{"compound": "cubic barium disilicide", "space_group": "#212", "system": "+2.4% equibiaxial strain in (001)", "method": "PBEsol", "energy relative to the unstrained cell [meV/atom]": 7.916, "mean in-plane stress, positive in tension [GPa]": 2.138}